- SrAg$_{2}$S$_{2}$ [No. 15]: B1WC calculated bandgap energy 1.82 eV
- Pb$_{6}$MoW$_{3}$O$_{18}$ [No. 146], same cell size and shape as Ba$_{6}$MoW$_{3}$O$_{18}$: HSE06 calculated bandgap energy 3.61 eV